First-principles data

Crystal, Symmetry, Theory, Remark, Magnetic moment per atom [μ_B/atom], measured
tricalcium aluminate (Ca₃Al₂O₆), #1, r2SCAN meta-GGA, -, 0.0, -
CuCrTe₂, #160, r2SCAN meta-GGA, the magnetic order is undecided, 0.8, -
NdMn2Si2, I4/mmm, r2SCAN meta-GGA, 4f moments left out, 0.0, "saturation moment per atom = 1.03 μB (ThCr2Si2 type, powder, 4.2 K, at 20 kOe, Faraday method)"
Ga₆As, #166, r2SCAN meta-GGA, -, 0.0, -
GaSi3C3N, Pm, r2SCAN meta-GGA, -, 0.0, -
Pt₃Se₂, #155, r2SCAN meta-GGA, -, 0.0, -
nickel(II) sulfate (NiSO₄), #63, r2SCAN+U, -, 0.0, -
Li₂PdIn, #216, r2SCAN+rVV10, -, 0.0, -